tetragonal RbTlClBr (P4/mmm, no. 123), Cl$_{Br}^{0}$, supercell of 32 atoms by r²SCAN => mean radial displacement of the defect's first coordination shell (positive outward) -0.063 Å, largest displacement of a host atom 0.074 Å
hexagonal ZrAuCu (P-6m2, no. 187), (11-20) surface, 13.4 Å thick film by MS1 => workfunction 4.25 eV
Tl2MnSiSe4 (I-42m), (100) surface, 7.9 Å film by HISS (remark: not the ground state) => ionization potential 6.45 eV
1T-hafnium diselenide, Pb$_{Hf}$, 1 of 9 replaced by PBEsol (remark: doubtful: it includes the strain energy of another functional's geometry) => energy of substitution 4.33 eV
monoclinic Rb$_2$SrZn$_2$SeS$_3$ (Cm, no. 8) by LDA => theoretical E$_{gap}$ 1.93 eV
hexagonal La$_2$AuZnSi$_2$ (P-6m2, no. 187), (11-20) surface, 4.3 Å thick film by HSEsol => theoretical E$_{gap}$ 0.00 eV
orthorhombic Rb2PdPtO4 (Amm2), (010) surface, 7.3 Å film by PBEsol+DMFT => theoretical E$_{gap}$ 0.00 eV
orthorhombic AuSnInSe$_3$ (Cmcm, no. 63) by PBEsol => lowest ω$_{opt}$(Γ) (< 0 if imaginary) 18.87 cm⁻¹
cubic Rb$_3$CoH$_6$ (Fm-3m, no. 225), (110) surface, 6.0 Å thick film by HSE06 => surface energy 0.30 J m-2
FeSi-type TcSi by HSE06 => density of states within about 0.4 eV of the Fermi energy 0.492 states/eV per atom
tetragonal lead diselenide (I4/mcm, no. 140), vanadium substituting for Pb, V doping level: 12.5% by HSE06 => theoretical maximum gap around the Fermi energy 0.414 eV, theoretical gap between the highest occupied and lowest unoccupied levels 0.000 eV, M$_{tot}$ per cell 3 μB, highest spin moment of any atom 2.382 μB
orthorhombic Gd$_2$Pd$_4$SiGe$_3$ (Amm2, no. 38) by HISS => volume 18.0 A^3/atom
hexagonal SrMg$_9$Ag$_2$ (P6/mmm, no. 191), Cu$_{Ag}$, 1 of 12 replaced by PBEsol => density of states within about 0.4 eV of the Fermi energy 0.419 states/eV per atom
monoclinic Zn$_5$SeTe$_4$ (Cm, no. 8), (010) surface, 4.2 Å thick film by PBEsol => CBM depth below vacuum 3.02 eV
CsZnInCl6 (P312), neutral Cl vacancy, 27-atom cell, from the pure elements by mBEEF (remark: doubtful: it includes the strain energy of another functional's geometry) => E$_f$ 2.60 eV
NiAs-type aluminum phosphide (P6$_3$/mmc, no. 194), (10-10) surface, 12.4 Å thick film by PBEsol => theoretical E$_{gap}$ 0.00 eV; vs expt.: bulk AlP (phase not stated): band gap 2.5 eV (rounded value)
monoclinic Ni$_5$As (C2/m, no. 12), (110) surface, 8.1 Å thick film by LDA => density of states within about 0.2 eV of the Fermi energy 1.540 states/eV per atom
GaAlS3 (R32), Sb substituting for S (site 1 of 2), 1 in 24 by HSE06+SOC => theoretical maximum gap around the Fermi energy 0.870 eV, theoretical gap between the highest occupied and lowest unoccupied levels 0.870 eV, M$_{tot}$ per cell 0.961 μB, highest spin moment of any atom 0.368 μB, maximum absolute m$_{orb}$ over all atomic sites 0.006 μB
tetragonal Cs$_2$NiBr$_5$ (I4mm, no. 107) by vdW-DF-C09 => hole effective mass (harmonic mean over directions) 1.430 mₑ, highest spin moment of any atom 0.663 μB
rhombohedral HgAsP (R3m, no. 160), (11-20) surface, 5.2 Å thick film by HISS+SOC => theoretical direct band gap 1.668 eV
rhombohedral La$_5$Y$_3$Sb$_8$ (R-3m, no. 166), La$_{Y}^{0}$, 32-atom supercell, referenced to the pure elements by HSE06 (remark: doubtful: it includes the strain energy of another functional's geometry) => E$_f$ -0.28 eV
tetragonal Li$_3$MgAl$_4$ (P-4m2, no. 115), Al$_{Li}^{0}$ (next to 8 Al, 2 Li and 2 Mg), 32-atom supercell, referenced to the pure elements by r2SCAN+D3(BJ) (remark: doubtful: it includes the strain energy of another functional's geometry) => E$_f$ 1.00 eV
monoclinic Y$_2$RhSn (P2$_1$/m, no. 11), (010) surface, 3.9 Å thick film by HSE06 (remark: doubtful: it includes the strain energy of another functional's geometry) => surface energy 1.14 J m-2
LaPtPdIn (R3m), (11-20) surface, 9.2 Å film by r2SCAN+SOC => workfunction 3.86 eV